Calculated properties

Within PW91, a neutral Cu vacancy (site 6 of 6) in Cu6SeS5 in P3m1 (36-atom cell) is found to have an electronic DOS in a window of about ±0.4 eV centered on the Fermi energy of 0.407 states/eV per atom.
Within PBE+D3(BJ), the indium aluminum phosphide In3Al2P5 in Cm is found to have a hole conductivity effective mass (directional harmonic mean) of 0.265 m0.
a (11-20)-oriented CuPt-ordered In2PAs surface (8.5 Å film) was studied in SevenNet-l3i5 (machine-learned potential), where its γ_surf equals 0.49 J m⁻².
Within HSE06, a Mo substitutional on As in NbAsO5 in P4/nmm (1 in 4) is found to have a calculated largest spacing between adjacent energy levels near the Fermi level of 3.146 eV, a calculated HOMO-LUMO gap of 0.636 eV, a cell spin magnetic moment of 0.999 μ_B and a maximum local spin moment of 0.599 μ_B.